Calculated properties

Task: estimate the RPBE//rev-vdW-DF2 result for CH$_3$OH* on Ru(0001) at an EtCp precoverage of 1.3 nm⁻² (1.59 nm² cell) (remark: the same calculation in rev-vdW-DF2 missed its lab check on clean surfaces; the clean surface's cell may differ in width).
Answer: adsorption energy relative to that on the clean surface (positive = destabilized) 0.10 eV

Q: What does rev-vdW-DF2 give for MoOI$_2$ on the (110) surface of molybdenum precovered with 14.3 silicon atoms per nm² (1.12 nm² cell) (remark: this method missed its lab check on clean surfaces; the surface itself rearranges; an adsorbed state may be short-lived)?
A: The adsorption energy relative to that on the clean surface (positive = destabilized) is 2.48 eV.